DFT results

PBEsol run on CaBi2O6 (P-31m), +0.5% biaxial strain in the (0001) plane (remark: without LO-TO splitting) finished: highest zone-center phonon = 557 cm⁻¹
LDA run on InAl3P3Sb (Pmm2) (remark: without LO-TO splitting) finished: highest zone-center phonon = 428 cm⁻¹